Calculated properties

## Au₃In₂Sn, (010)-oriented slab, around 8 Å in thickness, indices relative to the ordered structure's axes
r2SCAN results
remark: doubtful
density of states within about 0.2 eV of the Fermi energy: 0.434 states/eV per atom

## Pd₇BiTe₂ (space group I4/mmm, #139), (100) face, 8.7 Å thick film
r2SCAN results
density of states within about 0.2 eV of the Fermi energy: 0.464 states/eV per atom

## Pt₂PdIn₄, (101̄1)-oriented slab, around 7 Å in thickness, indices relative to the ordered structure's axes
PBEsol results
remark: doubtful
density of states within about 0.2 eV of the Fermi energy: 0.439 states/eV per atom

## V₃CrSe₈ (space group R3̄m, #166), 2D sheet, 2L
r2SCAN results
density of states within about 0.2 eV of the Fermi energy: 0.516 states/eV per atom
spin polarization ratio near the Fermi energy: 80.97 %
largest local magnetic moment (spin contribution): 2.792 μ_B

## PdSn (space group Pnma, #62), (110) face, 6.6 Å thick film
PBEsol results
density of states within about 0.2 eV of the Fermi energy: 0.517 states/eV per atom

## V₈Co (space group I4/mmm, #139), (110) face, 18.5 Å thick film
r²SCAN+rVV10 results
density of states within about 0.2 eV of the Fermi energy: 1.092 states/eV per atom

## Au₂GaTe₃ (space group Cc, #9), (010) face, 13.1 Å thick film
r2SCAN results
density of states within about 0.2 eV of the Fermi energy: 0.498 states/eV per atom

## Mg2LaPt2 (space group I4/mmm), (100) surface, 6.1 Å film
N12 results
remark: doubtful
density of states within about 0.2 eV of the Fermi energy: 0.352 states/eV per atom

## Ba₂Pd₆SiAs (space group R3̄m, #166)
v2-sregTM results
density of states within about 0.2 eV of the Fermi energy: 0.423 states/eV per atom

## Sc2NO (space group C2/c), (001) surface, 11.1 Å film
r²SCAN+rVV10 results
density of states within about 0.2 eV of the Fermi energy: 0.332 states/eV per atom

## D011 nickel trialuminide, (001) face, 7.2 Å thick film
r2SCAN results
density of states within about 0.2 eV of the Fermi energy: 0.315 states/eV per atom

## Hf₂N (dihafnium nitride) (space group P3̄m1, #164)
OFR2 results
density of states within about 0.2 eV of the Fermi energy: 0.748 states/eV per atom
Fermi-surface average of vF: 3.195 10⁵ m/s

## VS (space group P-6m2), (11-20) surface, 10.9 Å film
PBEsol results
density of states within about 0.2 eV of the Fermi energy: 0.726 states/eV per atom
spin polarization ratio near the Fermi energy: 14.12 %
largest local magnetic moment (spin contribution): 1.391 μ_B

## Ba₂CuZn (space group P6₃/mmc, #194)
PBEsol results
density of states within about 0.2 eV of the Fermi energy: 0.831 states/eV per atom

## Ti₃Mo₂ (space group R3̄m, #166), (0001) face, 9.1 Å thick film
r²SCAN+SOC results
density of states within about 0.2 eV of the Fermi energy: 1.271 states/eV per atom

## D019 Ti3In (space group P63/mmc), (10-10) surface, 15.2 Å film
LDA results
density of states within about 0.2 eV of the Fermi energy: 1.305 states/eV per atom

## CaLa₂Pt₂PdSn₃ (space group Amm2, #38)
PBEsol results
density of states within about 0.2 eV of the Fermi energy: 0.390 states/eV per atom
G_VRH: 44.75 GPa
Young's modulus E in the Hill approximation: 116.2 GPa
VRH Poisson's ratio: 0.298
longitudinal sound velocity vl (polycrystalline): 4.035 km s⁻¹
isotropic aggregate VS: 2.164 km s⁻¹

## BaIr₄In₆, (001)-oriented slab, around 10 Å in thickness, indices relative to the ordered structure's axes
PBEsol results
density of states within about 0.2 eV of the Fermi energy: 0.700 states/eV per atom

## Ca2Cu3, (10-10) film, about 11 Å thick, with Li for the outermost Ca
HISS results
remark: doubtful
density of states within about 0.2 eV of the Fermi energy: 0.511 states/eV per atom

## YZrCo₂ (space group P4/mmm, #123), (110) face, 9.0 Å thick film
HSE06 results
density of states within about 0.2 eV of the Fermi energy: 0.449 states/eV per atom

## SrAu₂Sn₂ (space group P2₁/m, #11)
MS1 results
remark: doubtful
density of states within about 0.2 eV of the Fermi energy: 0.419 states/eV per atom

## VWPd4 (space group P4/mmm), (101) surface, 10.6 Å film
PBEsol results
density of states within about 0.2 eV of the Fermi energy: 0.945 states/eV per atom
spin polarization ratio near the Fermi energy: 2.27 %
largest local magnetic moment (spin contribution): 0.588 μ_B

## V₅GaGe₂ (space group I4/mcm, #140), (101) face, 8.5 Å thick film
r2SCAN results
density of states within about 0.2 eV of the Fermi energy: 0.742 states/eV per atom

## HfTaNb₂C₄ (space group R3m, #160), (112̄0) face, 7.9 Å thick film
PBEsol results
density of states within about 0.2 eV of the Fermi energy: 0.352 states/eV per atom